Simulation summary

Within r2SCAN meta-GGA, trigonal TaW2N3 [P3121] is found to have a magnetization M of 0.00 μB/atom.

Within r²SCAN+rVV10, monoclinic TiSnMoO7 [P21/c] is found to have a calculated Eg of 1.84 eV.

tetragonal NaBa3SrSiS4 [I-4] was studied in r2SCAN meta-GGA, where its magnetization M equals 0.00 μB/atom.

Within r2SCAN meta-GGA, monoclinic BaCr5Te2Se6 [C2/m] (remark: the magnetic order is undecided) is found to have a magnetization M of 0.00 μB/atom.